Computed values

PbSb2O6-type CaSb₂O₆ (P3̄1m, #162), Sb-site W by DD-RSH-CAM => transition level ε(1+/0) measured down from the CBM 1.96 eV
SiTe (Cm, #8) by r2SCAN+rVV10 shifted to the HSE06 gap => coefficient of direct absorption for 589 nm light 15 per μm
Y₃IrPd₂ (Cmmm, #65), 193Ir Mössbauer effect by DFT-r2SCAN => quadrupole splitting (QS) at the Ir site 0.25 mm/s, zz component of the Ir electric-field-gradient tensor in its principal axis system 1.63 ×10²¹ V/m², quadrupole asymmetry parameter for iridium 0.15
Cu₂CdSnTe₂S₂ (Fmm2, #42) by HSE06 + spin-orbit coupling => intrinsic Seebeck coefficient at room temperature with DOS scattering -840 uV/K, intrinsic Seebeck coefficient at 600 K with DOS scattering -428 uV/K, intrinsic Seebeck coefficient at 900 K with DOS scattering -294 uV/K
LaCeH₂S₂ (P6̄m2, #187) by DFT-r2SCAN => N_V (300 K) 1.3e+21 cm^-3, VB1–VB2 splitting in the spin channel of the VBM 0.00 eV, absolute energy difference between the majority- and minority-spin VBMs 2.07 eV
NbIrGe (Pnma) by DFT-r2SCAN => absolute value of the nuclear quadrupole coupling constant of iridium 50.6 MHz, highest Ir NQR frequency 27.1 MHz
Ba₅Bi₃ (P6₃/mcm, #193) by r2SCAN+rVV10 => atomic volume 44.1 A^3/atom
hcp Dy (P63/mmc) by B3LYP (remark: 4f moments left out) => spin moment of dysprosium 0.35 Bohr magnetons [experiment: ordered moment 9.5 μB (hexagonal, for Dy, neutron diffraction)]
CrMn₃Ga₂C₂ (P3m1, #156) by r2SCAN + spin-orbit coupling => magnetocrystalline anisotropy constant -0.080 MJ/m³, anisotropy energy E_ani -0.011 meV per magnetic atom
melt-quenched amorphous Si₂N₂O, Si-site Ni, mean value for the sites sampled by DFT-HSE06 (remark: this method missed its lab check in oxides; a learned potential made the glass; only 3 of 6 sites gave a value) => vertical defect level above E_v, charge state +1 to 0 1.34 eV, vertical defect level below E_c, charge state +1 to 0 3.51 eV
rock-salt BaO (Fm-3m), interstitial H, in the growth that favours it most by r2SCAN with HSE06 band edges => formation energy for E_F in the middle of the band gap 0.38 eV
AuCrS2 (R3m) by DFT-r2SCAN => zz component of the Au electric-field-gradient tensor in its principal axis system -22.6 ×10²¹ V/m², quadrupole asymmetry parameter for gold 0.00, absolute value of the nuclear quadrupole coupling constant of gold 298 MHz, highest Au NQR frequency 149 MHz
B₆As (R3̄m, #166), As-site Te by DFT-HSE06 (remark: further charges may be stable) => transition level ε(1+/0) measured from the VBM 2.82 eV, transition level ε(1+/0) measured down from the CBM 0.59 eV
Fe₂TiO₄ (Imma, #74) by r2SCAN+U => formation energy from the elements -2.25 eV per atom [experiment: Fe2TiO4 (spinel, Fd-3m): formation enthalpy -356 kcal/mol (298 K)]
monoclinic NbSe₃(001)/scheelite CaWO₄(001) by r2SCAN+rVV10 => minimum atom–atom distance between film and substrate 2.82 Å, dipole potential step across the interface -0.11 eV
Nb₂Au (P4/nmm, #129), 197Au Mössbauer effect by DFT-r2SCAN => quadrupole splitting (QS) at the Au site -1.14 mm/s, zz component of the Au electric-field-gradient tensor in its principal axis system -10.8 ×10²¹ V/m², quadrupole asymmetry parameter for gold 0.00
FePd9Ga2 (P4/mmm) by r2SCAN + spin-orbit coupling => magnetocrystalline anisotropy constant -0.030 MJ/m³, anisotropy energy E_ani -0.033 meV per magnetic atom
CaB2O4 (Pbcn), at 300 K by DFT-r2SCAN => v_median of heat carriers along the axis of smallest κ 2.1 km s⁻¹
Li₃Cr₂O₅ (P1̄, #2) by r2SCAN+U => VB1–VB2 splitting in the spin channel of the VBM 0.08 eV
YFe2Si2 (I4/mmm) by r2SCAN + spin-orbit coupling => magnetocrystalline anisotropy constant -0.66 MJ/m³, anisotropy energy E_ani -0.16 meV per magnetic atom
YBiO₃ (Pnma, #62), Y-site Fe by r2SCAN with HSE06 band edges (remark: further charges may be stable) => classical activation energy for non-radiative capture of a hole by the defect with charge -1 0.47 eV
Sr₂MnCrO₆ (Fm3̄m, #225) by r2SCAN+U => zz component of the Sr electric-field-gradient tensor in its principal axis system 0.78 ×10²¹ V/m², quadrupole asymmetry parameter for strontium 0.00, absolute value of the nuclear quadrupole coupling constant of strontium 5.73 MHz, highest Sr NQR frequency 0.955 MHz, zz component of the Mn electric-field-gradient tensor in its principal axis system 0.00 ×10²¹ V/m², zz component of the Cr electric-field-gradient tensor in its principal axis system 7.01 ×10²¹ V/m²
Ca₂MgWO₆ (P2₁/c, #14), missing O atom, 4e site (0.26, 0.72, 0.45) by DFT-HSE06 (remark: further charges may be stable) => transition level ε(1+/0) measured down from the CBM 0.68 eV
Mg6Pd2Au (P-3m1), 197Au Mössbauer spectrum by DFT-r2SCAN => quadrupole splitting (QS) at the Au site 0.42 mm/s, zz component of the Au electric-field-gradient tensor in its principal axis system 3.93 ×10²¹ V/m², quadrupole asymmetry parameter for gold 0.00